First-principles data

According to transition-state theory on rev-vdW-DF2//r²SCAN+rVV10 (no better than guessing on published processes), the initial uptake of isopropoxodimethylaluminium after the inhibitor (dimethylamino)trimethylsilane (100 Pa; a layer with a one-molecule gap in each cell wherever it stays) on bare W(110) versus amorphous SiO2 with 4.1 OH per nm² (precursor at 10 Pa) (remark: this method missed its lab check on sticking probabilities; first steps on ideal surfaces, not a film's selectivity; one patch of a glass that a learned potential made; the reference surface relaxed to a lower form; the slab has a lower form; this approach missed its lab check on selectivity; uptake on SiO2 is rough; uptake on W(110) may be too high) has a log10(R_W(110)/R_SiO2) for uptake at 150 °C of 1.4 and a log10(R_W(110)/R_SiO2) for uptake at 250 °C of 2.5.